Computed values

## unsupported 8-cation-layer HfO2 (011) slab cleaved from the centrosymmetric orthorhombic Pbcn phase, hkl in the 4.9 × 5.7 × 5.2 Å cell setting, 3 H2O/38 Å² adsorbed on each face
r²SCAN+rVV10 results
remark: not checked against measurements; sensitive to the arrangement of H; the k-mesh can miss a band edge
ionization energy averaged over both surfaces: 6.59 eV
electron affinity referenced to the mean vacuum level of the two surfaces: 1.31 eV
theoretical E_gap (counting any surface states): 5.28 eV